Formula & Symmetry & Method & Result \\
\hline
forsterite (Mg2SiO4) & Pnma & r2SCAN & conduction band edge slope dE_c/dT at 300 K with fixed lattice parameters -0.29 meV/K; fixed-lattice zero-point renormalisation of the conduction band edge -242 meV; fixed-lattice ΔE$_{CBM}$(300 K) -283 meV \\
SrAl4Sb2O12 & I4/m & r2SCAN & heat capacity per unit mass at constant volume and 298 K 0.512 J/(g K) \\